DFT results

La6C2NF3 (space group C2/m) | r2SCAN | dNN(La–N) 2.57 angstrom | dNN(La–C) 2.60 angstrom | dNN(La–F) 2.72 angstrom
Ca2TeS (space group R-3m, rhombohedral) | r2SCAN+rVV10 | main component Vzz of the EFG tensor at S -1.68 ×10²¹ V/m² | asymmetry parameter η of the S EFG tensor 0.00 | absolute value of eQV_zz/h at the sulfur nucleus 2.81 MHz | highest nuclear quadrupole resonance frequency of sulfur 1.41 MHz
Ni2RhTe6 (space group P-31m, trigonal) | r2SCAN+rVV10 | formation energy from the elements -0.32 eV/atom
ilmenite magnesium metatitanate | HSE06 | theoretical band gap 5.31 eV; vs measured: band gap = 3.7 eV (geikielite)
Eu3Si2As4 (space group P21/c) | r2SCAN+rVV10 | electron occupation of the 4p subshell per arsenic atom 3.7 | occupied As 4p band centre relative to EF -3.08 eV
Ca2Mg5As3N2 (space group I4/mmm, tetragonal) | r2SCAN | shear modulus of elasticity 51.9 GPa | Young modulus 127 GPa | Poisson's ratio 0.22 | D_calc 3.59 g cm⁻³ | B 76.2 GPa | universal anisotropy index A^U 0.16
Nb2Fe3Rh (space group P63/mmc) | r2SCAN | ε1 at 633 nm -3.2 | imaginary permittivity ε″ at 633 nm 28
double perovskite strontium yttrium ruthenate | r2SCAN shifted to the HSE06 gap | theoretical onset energy in excess of the band gap Eg 0.52 eV | direct absorption onset at α = 10 μm⁻¹ 3.08 eV | coefficient of direct absorption for 589 nm light 0.00 per μm | ideal PCE at 0.5 μm absorber thickness (direct transitions only) 5.6 %
RbCaCrCl6 (space group P-31c) | r2SCAN+U+rVV10 | volume magnetization μ0M 0.13 T
Sr3Mg2Au3In (space group Amm2, orthorhombic) | r2SCAN | ε1 at 633 nm -7.9 | imaginary permittivity ε″ at 633 nm 13
Na4LaNp3Se8 (space group R-3m, rhombohedral) | HSE06 | theoretical band gap 1.66 eV
ScMgNiGa (space group F-43m, cubic) | r2SCAN | dNN(Mg–Ni) 2.76 angstrom | dNN(Sc–Ga) 2.76 angstrom | dNN(Sc–Ni) 2.76 angstrom
Ca2MnGaSe5 (space group Cmc21, orthorhombic) | r2SCAN | Ca 3d PDOS at EF (states/eV/Ca atom) 0.029 | Mn 3d PDOS at EF (states/eV/Mn atom) 0.35 | Ga 4s PDOS at EF (states/eV/Ga atom) 0.002 | Ga 4p PDOS at EF (states/eV/Ga atom) 0.014 | Se 4p PDOS at EF (states/eV/Se atom) 0.25
Cm3P2S (space group Immm) | r2SCAN | N_6d(EF) of curium in states/(eV·Cm atom) 0.36 | N_5f(EF) of curium in states/(eV·Cm atom) 0.093 | P 3p PDOS at EF (states/eV/P atom) 0.065 | S 3p PDOS at EF (states/eV/S atom) 0.039
Ba3Rh2IrO9 (space group R-3m, rhombohedral) | r2SCAN | mean Bader basin volume V_Bader of Ba 22.3 Å^3 | mean Bader basin volume V_Bader of Rh 10.5 Å^3 | mean Bader basin volume V_Bader of Ir 11.3 Å^3 | mean Bader basin volume V_Bader of O 12.2 Å^3
Nb4VMo5 (space group P4/mmm) | r2SCAN | Nb 4d PDOS at EF (states/eV/Nb atom) 0.37 | V 3d PDOS at EF (states/eV/V atom) 0.60 | Mo 4d PDOS at EF (states/eV/Mo atom) 0.52
MgPd8Cu2 (space group C2/m, monoclinic) | r2SCAN | V/N 14.4 Å³ per atom
Sc2AgIn (space group P4/mmm, tetragonal) | r2SCAN | Fermi-level density of states 0.77 per eV per atom
Sc2ZrAu4Zn2 (space group Amm2, orthorhombic) | r2SCAN | dNN(Au–Zn) 2.61 angstrom | Au–Au nearest-neighbor distance 2.84 angstrom | dNN(Sc–Au) 2.84 angstrom | dNN(Zr–Au) 2.89 angstrom
Ag3Ga (space group Imm2, orthorhombic) | r2SCAN | Fermi-level density of states 0.26 per eV per atom
RbVF4·2H2O (space group C2/c, monoclinic) | r2SCAN+U | mean V spin moment together with the spin it induces in its surroundings 2 μ_B
CsK3Zn2H8 (space group P-3m1) | HSE06 | theoretical band gap 3.81 eV
Ba6PtIn2O (space group Fm-3m, cubic) | r2SCAN | absolute value of the spin moment μS at the In site (SOC included) 0.32 μ_B | net spin magnetisation including spin-orbit coupling 1.49 μB per formula unit
Ti5WRu6 (space group Immm, orthorhombic) | r2SCAN | interband part of Im ε(ω) at a photon energy of 3 eV 30 | interband part of Im ε(ω) at a photon energy of 5 eV 15